DFT results

Task: estimate the HSE06 result for P<sub>Si</sub> (site 2 of 4) in Sn<sub>2</sub>Si<sub>2</sub>Ge<sub>3</sub> [#8] (1/12 substitution).
Answer: computed energy gap between occupied and unoccupied states 0.000 eV

Q: What does GW (G₀W₀@r2SCAN) give for W<sub>Ge</sub> in GeSe<sub>2</sub> [#122] (1/10 substitution)?
A: The computed energy gap between occupied and unoccupied states is 1.206 eV.

Task: estimate the optB86b-vdW result for CuInTe2 [I-42d].
Answer: computed energy gap between occupied and unoccupied states 0.016 eV

Task: estimate the DD-r2SCANH result for Na substituting for Mg in Mg2C3 [Pnnm] (1 in 16).
Answer: computed energy gap between occupied and unoccupied states 0.000 eV

Task: estimate the BEEF-vdW result for V<sub>Zn</sub><sup>0</sup> (site 3 of 7) in Zn<sub>7</sub>S<sub>2</sub>Te<sub>5</sub> [#160] (cell size N<sub>atoms</sub> = 42).
Answer: computed energy gap between occupied and unoccupied states 0.000 eV

Q: What does HISS give for VMgO<sub>3</sub> [#63]?
A: The computed energy gap between occupied and unoccupied states is 5.393 eV and the maximum spin magnetic moment on a single atom is 0.798 μ_B.

Task: estimate the HSE06 result for rhombohedral graphite (C).
Answer: computed energy gap between occupied and unoccupied states 0.047 eV

Q: What does HSE06 give for Cd<sub>In</sub> in In<sub>2</sub>SSe<sub>2</sub> [#109] (1/12 substitution)?
A: The computed energy gap between occupied and unoccupied states is 0.000 eV.

Q: What does LDA give for V<sub>Te</sub><sup>0</sup> (site 1 of 6) in Mo<sub>3</sub>WS<sub>2</sub>Te<sub>6</sub> [#8] (cell size N<sub>atoms</sub> = 24)?
A: The computed energy gap between occupied and unoccupied states is 0.000 eV.

Q: What does r2SCAN+D4 give for Se substituting for Ag in Ag2O3 [Fdd2] (25% Se)?
A: The computed energy gap between occupied and unoccupied states is 0.000 eV.

Q: What does LDA give for Zn<sub>3</sub>HgSe<sub>2</sub>Te<sub>2</sub> [#160]?
A: The computed energy gap between occupied and unoccupied states is 0.000 eV.

Q: What does optB86b-vdW give for Li7AuN2 [Cmmm]?
A: The computed energy gap between occupied and unoccupied states is 0.119 eV.

Task: estimate the r2SCAN result for Nb<sub>6</sub>Ta<sub>2</sub>AsP<sub>7</sub> [#6].
Answer: computed energy gap between occupied and unoccupied states 0.000 eV

Task: estimate the PBEsol result for AlGe<sub>19</sub>Si<sub>4</sub> [#1].
Answer: computed energy gap between occupied and unoccupied states 0.000 eV

Q: What does HSE06 give for Sb<sub>Ge</sub> (site 9 of 9) in Sn<sub>7</sub>Ge<sub>9</sub> [#1] (1/18 substitution) (remark: doubtful: the cell isn't fully relaxed)?
A: The computed energy gap between occupied and unoccupied states is 0.000 eV.

Task: estimate the PBEsol result for Ge substituting for In in NaAgIn2Te4 [I-42m] (1 in 8).
Answer: computed energy gap between occupied and unoccupied states 0.000 eV

Q: What does DD-r2SCANH give for V<sub>O</sub><sup>0</sup> (site 2 of 2) in Ti<sub>2</sub>FeLiO<sub>6</sub> [#146] (cell size N<sub>atoms</sub> = 40) (remark: not the ground state)?
A: The computed energy gap between occupied and unoccupied states is 0.541 eV, the M<sub>tot</sub> per cell is 18 μ_B and the maximum spin magnetic moment on a single atom is 4.133 μ_B.

Task: estimate the PBEsol result for Ga<sub>Sb</sub><sup>0</sup> in GaIn<sub>2</sub>AsSb<sub>2</sub> [#119] (cell size N<sub>atoms</sub> = 30).
Answer: computed energy gap between occupied and unoccupied states 0.000 eV

Task: estimate the HSE06 result for a neutral Nb interstitial in Li2BaNb2O7 [I4/mmm] (24-atom cell).
Answer: computed energy gap between occupied and unoccupied states 0.000 eV

Q: What does HSE06 give for a vanadium atom occupying a bismuth lattice site in rhombohedral TaBiBa<sub>2</sub>O<sub>6</sub> (1/4 substitution)?
A: The computed energy gap between occupied and unoccupied states is 2.126 eV, the M<sub>tot</sub> per cell is 2 μ_B and the maximum spin magnetic moment on a single atom is 1.735 μ_B.

Q: What does HSE06 give for V<sub>O</sub><sup>0</sup> (site 2 of 2) in BiAlMg<sub>2</sub>O<sub>6</sub> [#146] (cell size N<sub>atoms</sub> = 40)?
A: The computed energy gap between occupied and unoccupied states is 2.110 eV.

Q: What does HSE06 give for Te<sub>P</sub> (site 1 of 3) in Ga<sub>4</sub>P<sub>3</sub>As [#9] (1/12 substitution)?
A: The computed energy gap between occupied and unoccupied states is 0.000 eV.

Q: What does optB86b-vdW give for Hf<sub>4</sub>S<sub>5</sub>Te<sub>3</sub> [#6]?
A: The computed energy gap between occupied and unoccupied states is 0.000 eV.

Q: What does HISS+SOC give for SnPb<sub>4</sub>Se<sub>5</sub> [#166]?
A: The computed energy gap between occupied and unoccupied states is 0.056 eV.

Q: What does HSE06 give for Al<sub>Ga</sub> in Ga<sub>2</sub>Ru<sub>3</sub>La<sub>5</sub> [#199] (1/8 substitution)?
A: The computed energy gap between occupied and unoccupied states is 0.000 eV.

Q: What does HSE06 give for Tl<sub>Cd</sub> in CdCuAgGeSe<sub>4</sub> [#82] (1/4 substitution)?
A: The computed energy gap between occupied and unoccupied states is 0.000 eV.

Q: What does RS-DDH give for Lu<sub>Mo</sub> (site 1 of 2) in beta′-MoO<sub>3</sub> (1/8 substitution)?
A: The computed energy gap between occupied and unoccupied states is 1.897 eV, the M<sub>tot</sub> per cell is 3 μ_B and the maximum spin magnetic moment on a single atom is 0.855 μ_B.

Task: estimate the HSE06 result for Ga<sub>Sn</sub> (site 3 of 3) in Sn<sub>3</sub>Pb<sub>5</sub>S<sub>4</sub>Se<sub>4</sub> [#25] (1/6 substitution).
Answer: computed energy gap between occupied and unoccupied states 0.000 eV

Q: What does GAM give for H<sub>i</sub><sup>0</sup> in GaIn<sub>4</sub>N<sub>5</sub> [#44] (cell size N<sub>atoms</sub> = 30)?
A: The computed energy gap between occupied and unoccupied states is 0.000 eV.

Q: What does HSE06 give for H<sub>i</sub><sup>0</sup> in Cu<sub>2</sub>Sc<sub>6</sub>O [#14] (cell size N<sub>atoms</sub> = 36)?
A: The computed energy gap between occupied and unoccupied states is 0.000 eV.

Q: What does HSE06 give for V<sub>As</sub><sup>0</sup> (site 4 of 6) in Al<sub>3</sub>In<sub>4</sub>PAs<sub>6</sub> [#160] (cell size N<sub>atoms</sub> = 42)?
A: The computed energy gap between occupied and unoccupied states is 0.000 eV.

Task: estimate the HSE06 result for V<sub>Cd</sub><sup>0</sup> (next to 1 O) in Cd<sub>2</sub>OS [#156] (cell size N<sub>atoms</sub> = 36).
Answer: computed energy gap between occupied and unoccupied states 0.199 eV and maximum spin magnetic moment on a single atom 0.341 μ_B